Simulation summary

r²SCAN shifted to the HSE06 gap run on dolomite-type BaTiB2O6 finished: n(0) = 1.89, high-frequency dielectric constant ε_∞ = 3.57, index of refraction n for 589 nm light = 1.93, zero-frequency electronic birefringence Δn(0) = 0.121, optical birefringence at 589 nm = 0.133, Abbe no. = 28
r²SCAN+rVV10 run on ZnSrAsCl (R-3m) finished: mean Bader basin volume V_Bader of Sr = 18.7 Å³, mean Bader basin volume V_Bader of Zn = 15.8 Å³, mean Bader basin volume V_Bader of As = 31.1 Å³, mean Bader basin volume V_Bader of Cl = 34.2 Å³
HSE06 run on AmAsO4 (I41/a) finished: calculated smallest direct gap = 3.59 eV
HSE06 run on BiHgCaNa (F-43m) finished: calculated smallest direct gap = 0.31 eV, calculated electronic band gap E_g with SOC included = 0.00 eV